First-principles data

- Co (Fm-3m), Ti-O pair (Ti on Co's site and interstitial O), 108-site supercell: PBEsol on rescaled r2SCAN geometries (remark: not checked against measurements; only an order of magnitude, with no vibrational entropy) log₁₀ K_pair at 100 °C (dilute-limit equilibrium ratio of pair concentration to the product of isolated-solute concentrations, all per host atom) 10.7, log₁₀ K_pair at 400 °C (dilute-limit equilibrium ratio of pair concentration to the product of isolated-solute concentrations, all per host atom) 6.3
- diamond-cubic germanium (Fd-3m), substitutional nitrogen impurity next to an oxygen interstitial (N_{Ge}–O_{i}), at the measured lattice, charge 0, spin 1/2, about C1 symmetry, nucleus: Ge with 4 Ge at 2.45 Å, 4.01 Å from the atom with the most spin: DD-PBE0 on HSE06 geometries atomic spin population (Voronoi partitioning) 0.035 electrons
- bare Cu(110), ordered monolayer of the amine C4H11N (R-NH2 → RNH2*, R = butyl), 3.72 molecules per nm², 1 per cell: rev-vdW-DF2 (remark: this kind of calculation missed its lab check; such tilts were far too large) tilt angle of the tails relative to the surface normal 55 deg
- reaction Cu(P(CH3)3)(Cp)* + H* → Cu(P(CH3)3)* + CpH* on Al/Cu-terminated η2-CuAl(001) (axes b < c < a): r2SCAN+rVV10//rev-vdW-DF2 (remark: this method puts whole depositions too far uphill) ΔE_rxn (species adsorbed separately) -0.99 eV
- CH2CHCCH(a) → CHCHCCH(a) + H(a) on the Ir(100) facet: rev-vdW-DF2 C–H distance in the transition state, breaking bond 1.54 Å, ν‡ (magnitude of the imaginary frequency, fixed slab) 787 1/cm, net charge on the adsorbate at the saddle point (Bader partitioning) -0.51 e, change in forward activation energy on including zero-point energy -0.14 eV
- (Ba, Nb)-codoped t-HfO2 (P42/nmc) with dopants on 6.25% and 12.5% of cation sites, respectively, unstressed, disorder represented by a single Hf26Nb4Ba2O64 quasirandom cell: r2SCAN+rVV10 (remark: the tetragonal cell is distorted, and is tetragonal only on average; the cell is held, and may deform if free) average dynamical charge of Nb, Born (transverse) 6.08 e, average dynamical charge of Hf, Born (transverse) 5.25 e, average dynamical charge of Ba, Born (transverse) 2.91 e, average dynamical charge of O, Born (transverse) -2.61 e
- cubic yttrium oxide (Ia-3), manganese interstitial (Mn_{i}): r2SCAN with HSE06 band edges (remark: a lower state may be missing; a charge may not be stable; the carriers may be the host's own) lower end of the stable charge-state range -2 e
- gaseous PbH4, name: lead tetrahydride: binary-encounter-Bethe (BEB) theory on G0W0 levels//ωB97X-D3(BJ) (remark: not checked against measurements; too low, as an outer core shell is left out) Maxwellian-averaged ionization rate coefficient at an electron temperature of 2 eV 1.8e-16 m³/s, Maxwellian-averaged ionization rate coefficient at an electron temperature of 3 eV 1.6e-15 m³/s, Maxwellian-averaged ionization rate coefficient at an electron temperature of 5 eV 1.1e-14 m³/s, Maxwellian-averaged ionization rate coefficient at an electron temperature of 10 eV 5.2e-14 m³/s